## cubic perovskite CsCdF3, in the unit cell of CsHgF3
GGA-PBEsol results
mean distance to the nearest neighbour: 2.479 Å
mean distance from the Cd site to its 6 nearest neighbours: 2.290 Å

## CoNi4Cu5 (P-6m2), +3% biaxial strain in the (0001) plane
GGA-PBEsol results
strain normal to the (0001) plane: -1.908 %

## Ga4Sb3As (P-43m, no. 215)
MACE-MPA-0 (machine-learned potential) results
energy of formation: -0.19 eV/atom

## LiAgSn2 (P-3m1, no. 164)
CHGNet 0.3.0 (machine-learned potential) results
volume: 24.7 Å³/atom

## WGeSi (I4mm, no. 107)
MACE-MPA-0 (machine-learned potential) results
remark: without LO-TO splitting
top optical phonon: 302 cm-1

## WPBr, two-dimensional structure
PET-OMat-S (machine-learned potential) results
remark: without LO-TO splitting
top optical phonon: 337 cm-1

## WMo3 (P2/m, no. 10)
PET-MAD-S 1.6 (machine-learned potential) results
lowest optical phonon at the zone centre (negative if imaginary): 113.0 cm⁻¹

## Cd2SeTe (P4/mmm)
r2SCAN meta-GGA results
volume: 25.7 Å³/atom